{"formula": "4H-SiC", "case": "vacancy-As pair (VSi–AsSi), 4H polytype, charge -1, spin 1, on the quasi-cubic site of Si and the quasi-cubic site of Si, about C1 symmetry, nucleus: Si with 4 C at 1.83 to 1.90 Å, 1.83 Å from the atom with the most spin, the higher in isotropic coupling's size of 2 such", "xc": "PBEsol on HSE06 geometries", "remark": "the isotropic part lacks core polarization", "²⁹Si isotropic hyperfine coupling constant [MHz]": 12.1, "²⁹Si dipolar hyperfine coupling T (A∥ = a_iso + 2T) [MHz]": 0.06}
{"formula": "diamond cubic Si", "sg": "Fd-3m, no. 227", "case": "Zn-C pair (ZnSi–CSi), charge 0, spin 1, about C3v symmetry, nucleus: Si with 4 Si at 2.35 to 2.37 Å, 2.35 Å from the atom with the most spin, mean of 6 alike", "xc": "DD-PBE0 on HSE06 geometries", "remark": "the isotropic part lacks core polarization", "²⁹Si isotropic hyperfine coupling constant [MHz]": -3.73, "²⁹Si dipolar hyperfine coupling T (A∥ = a_iso + 2T) [MHz]": -2.41}